{"formula": "WSe2 6-layer with stacking sequence AbA/BcB/CaC/BcB/CaC/AbA", "case": "sites lettered from the bottom, anions in capitals", "xc": "optB86b-vdW", "remark": "not checked against measurements", "lattice constant (fixed at the lone layer's) [Å]": 3.297, "electrostatic potential step (vacuum above minus below) [mV]": -152.3, "out-of-plane 2D polarization (positive upward) [pC/m]": -1.348}
{"formula": "a bilayer of boron phosphide on MoSSe (Se-Mo-S from the bottom) sliding from AbA Ba to AbA Cb stacking", "case": "sites lettered from the bottom, anions in capitals, strained to a common lattice", "xc": "rev-vdW-DF2", "remark": "not checked against measurements", "lattice constant [Å]": 3.218, "change in the electrostatic potential step (vacuum above minus below) [mV]": 158.1, "switchable 2D polarization (half the magnitude of the change in the vertical dipole per area) [pC/m]": 0.700}
{"formula": "5-layer stack of H-MoTe2 in AbA CaC AbA BcB CaC stacking", "case": "sites lettered from the bottom, anions in capitals", "xc": "LDA", "remark": "not checked against measurements", "lattice constant (fixed at the lone layer's) [Å]": 3.465, "electrostatic potential step (vacuum above minus below) [mV]": -138.6, "out-of-plane 2D polarization (positive upward) [pC/m]": -1.227}
{"formula": "Al2SSe2 monolayer, α-In2Se3 structure, sulfur-aluminum-selenium-aluminum-selenium from the bottom", "case": "relaxed from a polar start, fourfold metal below and sixfold above", "xc": "PBEsol", "remark": "not checked against measurements; another form is lower than the polar one", "lattice constant [Å]": 3.669, "thickness between its outer atomic planes [Å]": 6.12, "height of the middle anion above the metals' mean [Å]": 0.366, "out-of-plane 2D polarization (positive upward) [pC/m]": -15.94, "electrostatic potential step (vacuum above minus below) [V]": -1.800}
{"formula": "bilayer CdI2 (parallel stacking) sliding AbC AbC to AbC BcA", "case": "sites lettered from the bottom, anions in capitals", "xc": "LDA", "remark": "not checked against measurements", "lattice constant (fixed at the lone layer's) [Å]": 4.147, "sliding barrier (out of AbC AbC stacking) [meV per unit cell]": 19.90, "sliding barrier per area (out of AbC AbC stacking) [meV/Å²]": 1.336, "sliding barrier (out of AbC BcA stacking) [meV per unit cell]": 13.59, "peak interlayer shear stress (out of AbC AbC stacking) [MPa]": 262}
{"formula": "bilayer of GaSe-type GaInTe2 (Te-Ga-In-Te from the bottom) sliding from AbbA BaaB to AbbA CbbC stacking", "case": "sites lettered from the bottom, anions in capitals", "xc": "LDA", "remark": "not checked against measurements", "lattice constant (fixed at the lone layer's) [Å]": 4.118, "change in the electrostatic potential step (vacuum above minus below) [mV]": -28.2, "switchable 2D polarization (half the magnitude of the change in the vertical dipole per area) [pC/m]": 0.125, "sliding barrier (out of AbbA CbbC stacking) [meV per unit cell]": 28.48, "sliding barrier per area (out of AbbA CbbC stacking) [meV/Å²]": 1.939, "sliding barrier (out of AbbA BaaB stacking) [meV per unit cell]": 22.30}